First-principles data

| Formula | Case | Method | Remark | log10 of an upper bound on the rate constant in s⁻¹ at 300 °C, in 100 Pa of N2 |
|---|---|---|---|---|
| gas-phase reaction Al(C2H5)2(dmap) → Al(C2H5)2 + dmap | dmap: 1-dimethylamino-2-propoxide | a collision-limit estimate on ωB97M(2)//PBE0-D3(BJ) with Lindemann falloff | not checked against measurements | -31.4 |